First-principles data

orthorhombic O3Sb2 in Pmmn by rev-vdW-DF2 -> formation energy -1.30 eV/atom; vs lab value: Sb4O6 (cubic, Fd-3m): formation enthalpy -1440 kJ/mol (single crystal, 298 K)